| crystal | space group | method | result |
|---|---|---|---|
| Sr3Ca2YTe6 | C2/m | r2SCAN+rVV10 | DOS(E$_{F}$) 0.23 per eV per atom |
| Ga$_{2}$MgPt$_{2}$Sc | P$\bar{3}$m1 | r²SCAN | elastic stiffness C11 244 GPa; elastic stiffness C12 144 GPa; elastic stiffness C13 74.8 GPa; elastic stiffness C33 128 GPa; elastic stiffness C44 36.4 GPa; elastic stiffness C14 5.7 GPa |